Simulation summary

- Sc₃HfTa₂P₆ [C2/m]: AM05 near-Fermi-level density of states (DOS, window half-width ≈ 0.4 eV) 0.384 states/eV per atom
- ZrTiN [Cmmm]: WC near-Fermi-level density of states (DOS, window half-width ≈ 0.4 eV) 0.566 states/eV per atom
- Zr₂ZnN [C2/m]: DFT (PBEsol) near-Fermi-level density of states (DOS, window half-width ≈ 0.4 eV) 0.499 states/eV per atom, highest zone-center phonon frequency of the computed cell 526.0 cm^-1
- TiAl₃ [I4/mmm], in the CrAl₃ lattice: HISS near-Fermi-level density of states (DOS, window half-width ≈ 0.4 eV) 0.430 states/eV per atom, highest zone-center phonon frequency of the computed cell 377.7 cm^-1
- MgMoSe₄ [C2/c], +3% equibiaxial strain in (010), other strain components zero: DFT-LDA near-Fermi-level density of states (DOS, window half-width ≈ 0.4 eV) 0.318 states/eV per atom, strain energy 11.58 meV/atom, average in-plane normal stress (+ tensile, − compressive) 2.540 GPa
- La₆BiO₁₂ [R3̄]: BEEF-vdW near-Fermi-level density of states (DOS, window half-width ≈ 0.4 eV) 0.912 states/eV per atom
- BaSrCuO₂Se [I4/mmm], (001) biaxial strain, ε = +0.5%: r2SCAN+SOC near-Fermi-level density of states (DOS, window half-width ≈ 0.4 eV) 0.318 states/eV per atom, strain energy 0.651 meV/atom, average in-plane normal stress (+ tensile, − compressive) 0.991 GPa
- PrMn₂Si₂ [I4/mmm]: MS1 near-Fermi-level density of states (DOS, window half-width ≈ 0.4 eV) 0.797 states/eV per atom, DOS spin polarization near E_F 5.35 %, max. atomic spin moment m_s 2.060 μ_B
- YCd [R3̄m]: DFT (PBEsol) near-Fermi-level density of states (DOS, window half-width ≈ 0.4 eV) 0.961 states/eV per atom, G_Hill 30.17 GPa, modulus of elasticity (Hill average) 78.31 GPa, c11 116.2 GPa, c12 43.99 GPa, c13 33.47 GPa
- YLu₃Ag₂O₄ [Amm2]: r2SCAN meta-GGA near-Fermi-level density of states (DOS, window half-width ≈ 0.4 eV) 0.167 states/eV per atom, highest zone-center phonon frequency of the computed cell 617.8 cm^-1, mixing energy relative to Y₂AgO₂ and Lu₂AgO₂ in the I4/mmm structure 2.209 meV/atom
- Y₃LuAl₄ [Im3̄m]: DFT (PBEsol) near-Fermi-level density of states (DOS, window half-width ≈ 0.4 eV) 0.430 states/eV per atom, G_Hill 38.90 GPa, modulus of elasticity (Hill average) 98.19 GPa, highest zone-center phonon frequency of the computed cell 288.9 cm^-1, mixing energy relative to YAl and LuAl in the Pm3̄m structure 5.355 meV/atom, polycrystalline Poisson's ratio ν (Hill average) 0.262
- AlTe [C2/m]: AM05 near-Fermi-level density of states (DOS, window half-width ≈ 0.4 eV) 0.424 states/eV per atom